crystal; space group; theory; nearest neighbours (Ru–Ga) [Å]; nearest neighbours (Rh–Ga) [Å]; nearest neighbours (Pt–Ga) [Å]
Ga4PtRh2Ru; R-3m; DFT-r2SCAN; 2.55; 2.57; 2.64